First-principles data

When a surface Ga atom (bonded to 3 O, and to C of the adsorbate; 0.1 Å above the adsorbate-free surface's top heavy atom; one of 2 alike) beside reacted AlEt3 (split into C4H10Al (on Ga and O) and C2H5 (on Ga)) on pristine β-Ga2O3(010) (θ = 0.73 nm⁻²) is calculated with r2SCAN ΔSCF on r2SCAN+rVV10 geometries (remark: its lab check passed, but had no case like this; the surface is metastable, as it has a lower form; its calibration, in a metal, may not carry over; other products may be lower), the Ga 2p3/2 core ionization energy (relative to the vacuum level of the surface with no adsorbate, calibrated using one experimental peak) is 1122.80 eV.

When a surface Ga atom (bonded to 2 As, and to 2 O of the adsorbate; 0.3 Å below the adsorbate-free surface's top heavy atom) beside intact adsorbed RuO4 on clean GaAs(110) (θ = 0.74 nm⁻²) is calculated with r2SCAN ΔSCF on r2SCAN+rVV10 geometries (remark: its lab check passed, but had no case like this; partly dissociated, with a bond stretched by over 18%; its calibration, in a metal, may not carry over; a bond of the surface opens), the Ga 2p3/2 core ionization energy (relative to the vacuum level of the surface with no adsorbate, calibrated using one experimental peak) is 1121.79 eV.

When a surface Ga atom (bonded to 3 N, and to S of the adsorbate; 0.1 Å below the adsorbate-free surface's top heavy atom) beside intact adsorbed EtSH on bare GaN(10-10) (coverage 1.01 per nm²) is calculated with r2SCAN ΔSCF on r2SCAN+rVV10 geometries (remark: its lab check passed, but had no case like this; its calibration, in a metal, may not carry over; at best metastable, as a reacted form is lower), the Ga 2p3/2 core ionization energy (relative to the vacuum level of the surface with no adsorbate, calibrated using one experimental peak) is 1121.94 eV.